We ran DD-r2SCANH with spin-orbit coupling on cubic Cs2 F6 K1 Sc1 in Fm$\bar{3}$m, cubic and found that its calculated band gap is 12.46 eV.
When cubic Cs3 F6 La1 in Fm$\bar{3}$m, cubic is calculated with HSE06, the calculated band gap is 7.14 eV.
When BeHfO3 in Pnma is calculated with HSE06, the calculated band gap is 6.06 eV.
When AgVWO6 in Cm is calculated with HSE06, the calculated band gap is 2.58 eV.
We ran r2SCAN on trigonal As2 Cu2 K1 La1 in P$\bar{3}$m1, trigonal and found that its calculated band gap is 0.00 eV.
When LaYMn2O6 in R3 is calculated with r2SCAN, the calculated band gap is 0.00 eV.
We ran HSE06 on Cd2SeS2I2 in Amm2 and found that its calculated band gap is 2.20 eV.
When trigonal Co1 Mn1 Si1 in P$\bar{3}$m1, trigonal is calculated with r2SCAN+rVV10, the calculated band gap is 0.00 eV.
When KAlO2 in I-42d is calculated with DD-r2SCANH, the calculated band gap is 8.14 eV.
We ran HSE06 on cubic Li1 Pd1 Tl1 Zr1 in F$\bar{4}$3m, cubic and found that its calculated band gap is 0.76 eV.
We ran r2SCAN on Heusler Ni$_{2}$MnGe and found that its calculated band gap is 0.00 eV.
We ran r2SCAN on orthorhombic Ir1 Nb1 in Pnma, orthorhombic and found that its calculated band gap is 0.00 eV. As measured, Ir1 Nb1 (phase not stated) has a band gap of 0 eV (a metal, no gap).